DFT results

| compound | space group | method | volume per atom [Å³ per atom] |
|---|---|---|---|
| CsLiCdTe2 | I-4m2 | PET-OMat-S (machine-learned potential) | 35.3 |
| HgZnS2 | Pna2_1 | Stillinger-Weber (force field) | 22.3 |